Calculated properties

CH3CH* → CH3* + CH* on Mo(110)
functional: r2SCAN+rVV10//rev-vdW-DF2
remark: the same calculation in rev-vdW-DF2 missed its lab check
reaction barrier measured from the adsorbed reactant: 1.01 eV

amorphous oxide with a metal composition of In:Ga:Zn = 2:1:3, O atom (bonded to 1 In and 3 Ga at 1.86 to 2.33 Å), defect-free, melt-quenched sample 1
functional: HSE06 on r2SCAN geometries
remark: such values missed their lab check; a learned potential made the glass; the sign means little, as η is near 1
¹⁷O C_Q: 2.71 MHz

proton dissociation step [Pt(NH3)2(H2O)2]^2+ <=> [Pt(NH3)2(OH)(H2O)]^+ + H^+ in water
functional: PBE0-D3(BJ)/SMD//B3LYP-D4 with no outer waters and a literature proton hydration energy
remark: the same calculation in ωB97M-V/SMD missed its lab check; the method's mean absolute error on like measurements is 4.1 log units
acidity constant pK_a at 25 °C: 3.5

Ni(CH3CH(CH3)NC(CH2)NCH(CH3)CH3) adsorbed on Ni/Si-terminated NiSi(111)
functional: rev-vdW-DF2
remark: this method missed its lab check
formation energy ΔEf with respect to solid nickel and gaseous CH4, NH3 and H2: 4.88 eV

amorphous form of InGaZnO4, In atom (bonded to 5 O; 3.31 Å from the defect) at an O vacancy holding one H (charge -1; as H on metal; the missing O was bonded to 1 Ga and 2 Zn; nearest metals Zn at 1.9 Å, Ga at 2.0 Å, Zn at 2.1 Å, Ga at 2.6 Å and Zn at 2.9 Å)
functional: HSE06 on r2SCAN geometries
remark: such values missed their lab check, which had only other elements; a learned potential made the glass; metals trap two of the electrons, and in HSE06 such forms are almost never as stable as charge +1; includes a lasting rearrangement of the glass
¹¹⁵In quadrupolar coupling constant C_Q: -143 MHz

(Be, Hf)-codoped w-GaN with Be on 25% and Hf on 25% of cation sites, zero pressure, one Ga24Be12Hf12N48 SQS, single-domain state
functional: HSE06
remark: the same calculation in r2SCAN+rVV10 missed its lab check
d33 piezoelectric coefficient: 10.7 pm/V
d31 piezoelectric coefficient: -3.6 pm/V
d15 piezoelectric coefficient: 0.1 pm/V
effective piezoelectric coefficient d33,f of a clamped film along c: 7.49 pm/V

B2 TiRu [Pm-3m]
functional: r2SCAN + Boltzmann transport with electron-phonon scattering
remark: this method missed its lab check
ρph(295 K): 5.21 μΩ-cm
electron mean free path λ at 295 K, from the ρλ product and the phonon-limited resistivity: 31.6 nm

silylation channel of the gas-phase RuOF4 + SiH4 reaction leading to RuO(SiH3)F3 + HF
functional: ωB97X-D3(BJ)
r(Ru–F) of the reacting bond in the first reactant: 1.83 angstrom
Mayer bond order of the reacting Ru-F bond in the first reactant: 0.83
Hirshfeld stockholder charge of the first reactant's ruthenium atom: 1.00 e
length of the reacting H–Si bond in the second reactant: 1.48 angstrom
Mayer bond order of the reacting H-Si bond in the second reactant: 0.96

bare α-Al2O3(0001) slab, ordered monolayer of the thiol C11H24S (R-SH → RS* + H*, R = undecyl, H* on a surface anion), surface density 2.56 molecules per nm², 1 in each cell
functional: r2SCAN+rVV10 on rev-vdW-DF2 geometries
remark: not checked against measurements
ΔE_rxn per molecule (vs uncoated surface + gas, negative if favourable): -2.43 eV

gas-phase reaction e + AlH2(PH3) → AlH(PH3) + H⁺ + 2e
functional: B2GP-PLYP-D3(BJ)//ωB97X-D3(BJ)
remark: not checked against measurements
thermodynamic threshold energy at 0 K: 15.94 eV

gaseous TiCpMe, name: (cyclopentadienyl)(methyl)titanium
functional: binary-encounter-Bethe (BEB) theory on Hartree-Fock orbitals with an ωB97M-V threshold
remark: not checked against measurements; Hartree-Fock's electronic state may differ from DFT's
peak electron-impact TICS: 18.0 Å²
electron energy at the peak of the ionisation cross section: 72 eV

intermediate in the aqueous oxidation of the Si-Ge bond of SiH2(OH)-Ge(SiH3)3 (a cluster model of SiGe) by peracetic acid, 3 further explicit waters, etchant at 1 mol/L, multistep oxidation; at this point: adduct
functional: B3LYP-D4/C-PCM
Si-Ge bond distance (bond to the leaving group): 2.442 angstrom